{"compound": "Lu1 Sb1 Se1", "space_group": "P4/nmm, No. 129", "method": "rev-vdW-DF2", "calculated bandgap [eV]": 0.00}
{"compound": "cubic CsGeBr3", "space_group": "Pm-3m", "method": "r²SCAN", "cell volume per atom [Å³/atom]": 34.1}